DFT results

| formula | symmetry | case | measured | method | net moment [μB per atom] |
|---|---|---|---|---|---|
| Ni4SnSiO8 | F-43m, cubic | - | - | r2SCAN+rVV10 | 0.6 |
| NdHI2 | P63/mmc, hexagonal | fixed LaHI2 cell | - | HSE06+D3(BJ) | 0.8 |
| PtTiCuAl | P42/mmc, tetragonal | - | - | optB88-vdW | 0.2 |
| Zn3CoN | P4/mmm, tetragonal | ε_[001] = +1%, uniaxial | - | SCAN+rVV10 | 0.2 |
| Pd2Co3 | I4/mmm, tetragonal | - | - | PBEsol | 1.2 |
| HfAl2Mn3 | P4/mmm, tetragonal | sheared by +5.4% between the [100] and [001] axes | - | TASK | 1.7 |
| Cu3Au-type Mn3Ge | - | -1% biaxial strain parallel to (001) | unstrained Mn3Ge (D0_22, I4/mmm): saturation moment per atom 0.23 μB (298 K, composition Mn3.4Ge) | HSEsol | 3.1 |
| Fe5Ga | C2/m | - | - | PBEsol | 1.8 |
| HfZrTiMnAl3 | P3m1, trigonal | - | - | LDA | 0.2 |
| V3S5Se | P3m1 | - | - | PBEsol | 0.2 |
| NiCu | Pmmn, orthorhombic | - | - | r2SCAN+rVV10 | 0.3 |
| TiHg | Pmma, orthorhombic | - | - | r2SCAN | 0.7 |